{"compound": "Ti3NbSi8", "space_group": "Cm", "method": "DFT (PBEsol)", "average volume per atom [Å3/atom]": 14.1}
{"compound": "BaMnAsBi", "space_group": "I-4m2", "system": "in the BaMnSbBi lattice", "method": "DFT (r2SCAN)", "net magnetization [Bohr magnetons per atom]": 0.00}
{"compound": "CuGaPCl", "space_group": "R3m", "system": "uniaxial strain ∥ [0001]: +1.5%", "method": "DFT (PBE)", "energy relative to the unstrained structure [meV per atom]": 1.120, "uniaxial stress (tension positive) [GPa]": 1.241}
{"compound": "TlI (thallium(I) iodide)", "space_group": "F-43m", "method": "DFT (PBE)", "relative permittivity ε_r (electronic contribution, averaged over directions)": 3.435, "orientationally averaged refractive index in the long-wavelength limit": 1.853, "birefringence Δn (n_e − n_o)": 0.000, "expt.": "TlI (Cmcm): electronic permittivity 7.7 (square of refractive index, labelled sodium D line), refractive index 2.78 (at 589 nm, 298 K)"}
{"compound": "MoSSe", "system": "atomically thin sheet", "method": "DFT (PBEsol)", "remark": "doubtful", "electron affinity χ [eV]": 4.37}
{"compound": "AgFeF4", "space_group": "Cmmm", "system": "uniaxial strain ∥ [100]: -1%", "method": "MACE-MPA-0 (machine-learned potential)", "average volume per atom [Å3/atom]": 15.3}
{"compound": "CdZnTi2O6", "space_group": "R3", "method": "MACE-MPA-0 (machine-learned potential)", "average volume per atom [Å3/atom]": 11.4}
{"compound": "ZnGeN2 (zinc germanium nitride)", "space_group": "R-3m", "system": "(10-10) plane strained biaxially by +0.5%", "method": "DFT (PBEsol)", "electron effective mass m* [mₑ]": 0.43}
{"compound": "cubic perovskite BTO", "method": "hybrid DFT (HSE06)", "calculated minimum direct band gap [eV]": 3.148, "expt.": "band gap 3.41 eV (thermal gap from high-temperature equilibrium conductivity (above 600 C), conductivity minimum vs PO2)"}
{"compound": "CdHgSTe", "space_group": "P3m1", "system": "-0.8% biaxial strain in the (0001) plane", "method": "PET-OMat-S+D3(BJ) (machine-learned potential)", "remark": "without LO-TO splitting", "highest-frequency Γ mode without LO–TO splitting [1/cm]": 258}
{"compound": "ordered SnS0.6Se1.4", "space_group": "Cm", "system": "(010) plane strained biaxially by +1.6%", "method": "PBE+D3(BJ)", "energy relative to the unstrained structure [meV per atom]": 2.794, "mean in-plane normal stress in the tension-positive convention [GPa]": 1.133}
{"compound": "HfMoN2", "space_group": "P-6m2", "system": "(0001) plane strained biaxially by -1%", "method": "PET-MAD-S 1.6 (machine-learned potential)", "energy relative to the unstrained structure [meV per atom]": 4.176, "mean in-plane normal stress in the tension-positive convention [GPa]": -6.341}